- Ti₂AlC (titanium aluminum carbide) (P6₃/mmc), fluorine interstitial migration: RPBE on rescaled r2SCAN geometries (remark: not checked against measurements) migration energy E_m within the (001) plane excluding ZPE 0.86 eV, diffusion barrier in the (001) plane with r2SCAN zero-point correction 0.86 eV
- diniobium nitride (P3̄1m), oxygen interstitial migration: RPBE on rescaled r2SCAN geometries (remark: not checked against measurements) migration energy E_m within the (001) plane excluding ZPE 1.57 eV, diffusion barrier in the (001) plane with r2SCAN zero-point correction 1.55 eV